GGA-PBE gives a free-standing 2D crystal of molybdenum tantalum sulfide (MoTaS4) (on the lattice of MoReS4) a density of states within about 0.2 eV of the Fermi level of 0.527 states/eV per atom.

SevenNet-0 (machine-learned potential) predicts that tin oxide (SnO) in #31 (remark: doubtful: it includes the strain energy of another functional's geometry) has an energy relative to the Cmc21 structure of -36.50 meV/atom.

GGA-PBEsol predicts that CuAu-ordered In0.5Ga0.5P in #115 has a volume of 22.6 Å³/atom.

r²SCAN gives a free-standing 2D crystal of SnSSe (-1.2% uniaxial strain along a shortest lattice vector) a hole mass (harmonic mean over directions) of 0.391 m_e, an energy relative to the unstrained cell of 1.347 meV/atom and a uniaxial stress, positive in tension of -0.867 N/m.